[hybrid DFT (HSE06)] cubic Cs2RbAsF6 (Fm-3m), [110] axis strained uniaxially by -0.8% (remark: without LO-TO splitting): top zone-centre optical mode = 480 1/cm
[evGW0@PBEsol] BiF3 (Cmcm): calculated energy band gap = 7.26 eV
[DFT-LDA] Sc3IrGaAl2Ge2 (Amm2): electronic density of states near the Fermi level (within about 0.2 eV) = 0.278 states/eV per atom
[PET-OMAD-S+D3(BJ) (machine-learned potential)] 3R-WSe2 (R3m), +0.5% (0001) biaxial strain: energy relative to the unstrained structure = 0.692 meV atom⁻¹, average of the two in-plane principal stresses (tension taken as positive) = 1.220 GPa
[PET-OMat-S (machine-learned potential)] hexagonal Ca2NCl (P63/mmc): average volume per atom = 19.4 Å^3/atom
[rSCAN] Ba2AuP (Fm-3m): electron effective mass m* = 0.17 m_e
[SCAN+rVV10] orthorhombic Nb3Pd (Cmmm): electronic density of states near the Fermi level (within about 0.4 eV) = 0.862 states/eV per atom
[HSE12s] Ti6GaSn2 (P-62m): electronic density of states near the Fermi level (within about 0.2 eV) = 0.626 states/eV per atom
[r2SCAN+rVV10] trigonal GaAl3N3As (P3m1): lowest zone-center optical phonon frequency (negative if imaginary) = 43.16 1/cm
[optB88-vdW] MgScHf (P4/nmm): ΔE_f = -0.03 eV/atom
[PBEsol+SOC] tetragonal TbRu2B2 (I4/mmm), -1.5% strain along the [110] axis, no transverse cell relaxation: net magnetic moment μ = 1.21 Bohr magnetons per atom
[PET-OMAD-S (machine-learned potential)] rhombohedral NaIrSSe (R3m): lowest zone-center optical phonon frequency (negative if imaginary) = 111.0 1/cm
[hybrid DFT (HSE06)] tetragonal BaCaBiF (P4/nmm): calculated direct band gap = 1.690 eV
[DFT-LDA] trigonal Cu3PtNi2 (P3m1): net magnetic moment μ = 0.13 Bohr magnetons per atom
[GFN1-xTB (tight binding)] trigonal Zr2WS2Se4 (P3m1) (remark: doubtful: it relaxed to a cell whose proportions differ from the given one's by over 8%; without LO-TO splitting): top zone-centre optical mode = 287 1/cm
[DFT (PBEsol)] trigonal YGa4AlP6 (P3m1): average volume per atom = 21.6 Å^3/atom
[DFT (PBEsol)] trigonal TaTi3C2N2 (P3m1): ΔE_f = -0.99 eV/atom
[DFT (PBEsol)] tetragonal Ga4GeO4 (I-4) (remark: without LO-TO splitting): top zone-centre optical mode = 535 1/cm
[r2SCAN+D3(BJ)] monoclinic Sc2S2O6ClF (Pm), in the unit cell of Sc2Se2O6ClF: calculated energy band gap = 3.69 eV
[DD-r2SCANH] CdZn2SSe2 (I-4m2): calculated direct band gap = 2.367 eV
[hybrid DFT (HSE06)] tetragonal YZr2Pt3 (P4/mmm): electronic density of states near the Fermi level (within about 0.4 eV) = 0.537 states/eV per atom
[DFT (PBEsol)] Ca2LuS3 (P-3m1): ΔE_f = -2.14 eV/atom
[hybrid DFT (HSE06)] trigonal Cd4HgZnS6 (P3m1), in the unit cell of Cd4HgZnSe6: lowest zone-center optical phonon frequency (negative if imaginary) = 25.95 1/cm
[DFT-LDA] triclinic Cu2AlGaSTe3 (P1): electron effective mass m* = 0.09 m_e
[r2SCAN+SOC] YOBr (P4/nmm), on the lattice of LaOBr: calculated direct band gap = 4.263 eV
[DFT-LDA] trigonal LaZrCo2Si2 (P-3m1), (0001)-plane biaxial strain: -3%, cell clamped out of plane: electronic density of states near the Fermi level (within about 0.2 eV) = 0.865 states/eV per atom
[DD-PBE0] monoclinic YSc2In2N5 (Cm), (001)-plane biaxial strain: +4.5%, cell clamped out of plane: calculated direct band gap = 1.967 eV
[mBJ] rhombohedral ZnSiN2 (R-3m), [11-20] axis strained uniaxially by +1%: calculated energy band gap = 3.54 eV
[DFT-LDA] 2H-GaP, (11-20)-plane biaxial strain: +1.5%, cell clamped out of plane: energy relative to the unstrained structure = 6.006 meV atom⁻¹, average of the two in-plane principal stresses (tension taken as positive) = 3.144 GPa
[DFT (PBEsol)] rhombohedral Ge9C5 (R3m): electronic density of states near the Fermi level (within about 0.4 eV) = 0.184 states/eV per atom
[MACE-MPA-0 (machine-learned potential)] TiIr (Cmmm), -0.75% biaxial strain in the (001) plane: energy relative to the unstrained structure = 2.013 meV atom⁻¹, average of the two in-plane principal stresses (tension taken as positive) = -2.865 GPa
[PET-OMat-S (machine-learned potential)] tetragonal LaCoSi3 (I4mm): ΔE_f = -0.68 eV/atom